DFT results

Within RPA+ on HSE06's orbitals, B migration by the vacancy mechanism in SiC (4H, on C's site, paired with a vacancy of C, charge +1) (remark: this method missed its lab check) is found to have an energy barrier for diffusion within the (0 0 1) plane of 5.25 eV.